First-principles data

AlTi2O (space group P63/mmc, hexagonal)
functional: SevenNet-0 (machine-learned potential)
polycrystalline shear modulus in the Voigt-Reuss-Hill approximation: 42.28 GPa
E_VRH: 115.0 GPa
C11: 177.9 GPa
C12: 121.0 GPa
C13: 106.5 GPa
C33: 210.3 GPa

zinc-blende SiSn
functional: mBJ+SOC
calculated band gap Eg: 0.96 eV